Computed values

Re7B3 (space group P63mc), neutral B vacancy, 40-atom cell by PBE → average DOS within approximately ±0.4 eV of the Fermi level 0.534 states/eV per atom
NaCl-type zinc telluride by PBEsol → unit-cell edge length a 5.659 angstrom, calculated density 7.072 g/cm3, average nearest-neighbor distance 2.830 angstrom, mean separation ⟨d⟩ between zinc and its 6 closest neighbors 2.830 angstrom; vs measured: ZnTe (zincblende, F-43m): density 5.7 g/cm³
Ca₂HfZrS₆ (space group Pmc2₁) by PBEsol → electron effective mass 0.48 m₀
Mg₃PbO₄ (space group I4mm) by LDA → volume 16.2 Å³ per atom